1. 2×1-reconstructed Si(100) slab with both atoms of every dimer singly H-terminated, N atom (in C6H18N3Sn; bonded to 2 C and Sn; one of 3 alike) of the adsorbed product of the step Si-H* + Sn(NMe2)4 → Si-Sn(NMe2)3* + HNMe2, adsorbate coverage of 0.85 per nm²: HSE06 ΔSCF on r2SCAN+rVV10 geometries (remark: its lab check passed, but had no case like this; the product may have lower forms) N 1s XPS binding energy referred to the vacuum level of the surface before adsorption and calibrated to a single measured peak 402.09 eV
2. β-Si3N4(0001) with 6.0 NH2 and 6.0 NH per nm², surface N atom (bonded to 2 H, and to C of the adsorbate; 1.7 Å above the adsorbate-free surface's top heavy atom) beside reacted MeCHO (turned into C2H6NO (with NH2 from the slab, on Si)), coverage 0.67 per nm²: HSE06 ΔSCF on r2SCAN+rVV10 geometries (remark: its lab check passed, but had no case like this; other products may be lower) N 1s XPS binding energy referred to the vacuum level of the surface before adsorption and calibrated to a single measured peak 403.15 eV, XPS chemical shift of N 1s from the substrate component 2.71 eV
3. AlN(0001), with NH2 on three in four of the top Al atoms and NH3 on the rest, surface N atom (bonded to 3 H and Al; donating 2 H bonds to F, donating 2 H bonds to N; level with the adsorbate-free surface's top heavy atom) beside reacted hexafluorobutadiene (split into C4HF5 (with H from the slab, on N) and F (with no bond to the surface)), coverage 1.00 per nm²: r2SCAN ΔSCF on r2SCAN+rVV10 geometries (remark: its lab check passed, but had no case like this; the slab has an unscreened polarization field; the slab's own field lowers the top's lines by roughly 0.55 eV against the substrate's; other products may be lower) N 1s XPS binding energy referred to the vacuum level of the surface before adsorption and calibrated to a single measured peak 402.50 eV, XPS chemical shift of N 1s from the substrate component 1.80 eV, ΔBE_initial(N 1s) vs. substrate peak 0.62 eV
4. bare W(110), N atom (bonded to 3 W of the surface) of reacted NF3 (split into N (on W) and 3 × F (on W)), coverage 0.88 per nm²: PBEsol ΔSCF on r2SCAN+rVV10 geometries (remark: its lab check passed, but had no case like this; other products may be lower) N 1s XPS peak position on a Fermi-referenced binding-energy scale calibrated with one measured line 396.58 eV
5. bare C54-TiSi2(001), N atom (bonded to 2 C and Si, and to Ti of the surface) of intact adsorbed SiMe3(NMe2), coverage 0.64 per nm²: PBEsol ΔSCF on r2SCAN+rVV10 geometries (remark: its lab check passed, but had no case like this; the thin slab distorts; the surface is metastable, as it has a lower form; a bond of the surface opens) N 1s XPS peak position on a Fermi-referenced binding-energy scale calibrated with one measured line 399.96 eV
6. Si(001)–Si4O5N2 interface, mean line of the regular N atoms inside the amorphous Si4O5N2 in a stack: HSE06 ΔSCF (remark: one small model of the interface) depth of the N 1s core level below the Si valence band maximum, calibrated using one measured XPS peak 397.67 eV
7. TiN(111), with a full layer of O in the places of the next N, and H on one O in three, N atom (in C6H19N2Si, which has no bond to the surface; bonded to H, 2 C and Si; donating an H bond to O) of reacted SiMe2(NMe2)2 (turned into C6H19N2Si (with H from the slab, with no bond to the surface)), coverage 1.08 per nm²: RPBE ΔSCF on r2SCAN+rVV10 geometries (remark: its lab check passed, but had no case like this; an idealized termination; other products may be lower; the hole is probably overscreened in this small cell; a charge-transfer final state, so the main line may lie higher) N 1s XPS peak position on a Fermi-referenced binding-energy scale calibrated with one measured line 401.93 eV, XPS chemical shift of N 1s from the substrate component 4.71 eV
8. adsorbate-free Ir (111) facet, N atom (bonded to 3 C, and to Ir of the surface) of intact adsorbed NMe3, adsorbate coverage of 0.98 per nm²: r2SCAN ΔSCF on r2SCAN+rVV10 geometries (remark: its lab check passed, but had no case like this) N 1s XPS peak position on a Fermi-referenced binding-energy scale calibrated with one measured line 400.01 eV
9. bare monoclinic-phase HfO2 (-111) substrate, N atom (bonded to 2 H and C, and to Hf of the surface; donating an H bond to O) of intact adsorbed aniline, adsorbate coverage of 0.76 per nm²: PBEsol ΔSCF on r2SCAN+rVV10 geometries (remark: its lab check passed, but had no case like this) N 1s XPS binding energy referred to the vacuum level of the surface before adsorption and calibrated to a single measured peak 405.40 eV
10. Ru(0001) with one fcc-bound H atom per top-layer Ru atom, N atom (in C2H7N, which has no bond to the surface; bonded to H and 2 C) of reacted Sn(NMe2)4 (split into C6H18N3Sn (on Ru) and C2H7N (with H from the slab, with no bond to the surface)), adsorbate coverage of 0.99 per nm²: RPBE ΔSCF on r2SCAN+rVV10 geometries (remark: its lab check passed, but had no case like this; other products may be lower; a charge-transfer final state, so the main line may lie higher) N 1s XPS peak position on a Fermi-referenced binding-energy scale calibrated with one measured line 398.77 eV
11. α-cristobalite SiO2(101) with 4.9 Q³ silanols/nm², N atom (in C6H16MoN3; bonded to H and Mo; accepting an H bond from O) of the adsorbed product of the step O-Mo(NtBu)2(NMe2)* → O-Mo(NtBu)(NMe2)(NH)* + Me2C=CH2 (earlier: Mo(NtBu)2(NMe2)2 binds at O-H and loses NMe2 as HNMe2), adsorbate coverage of 0.61 per nm²: HSE06 ΔSCF on r2SCAN+rVV10 geometries (remark: its lab check passed, but had no case like this; the product may have lower forms) N 1s XPS binding energy referred to the vacuum level of the surface before adsorption and calibrated to a single measured peak 402.96 eV
12. amorphous Al2O3 surface at a coverage of 7.2 OH per nm², N atom (bonded to 2 C and Mo) of intact adsorbed Mo(NMe2)4, adsorbate coverage of 0.90 per nm²: HSE06 ΔSCF on r2SCAN+rVV10 geometries (remark: its lab check passed, but had no case like this; one small patch, and a learned potential made the glass; the surface is metastable, as it has a lower form; at best metastable, as a reacted form is lower) N 1s XPS binding energy referred to the vacuum level of the surface before adsorption and calibrated to a single measured peak 404.02 eV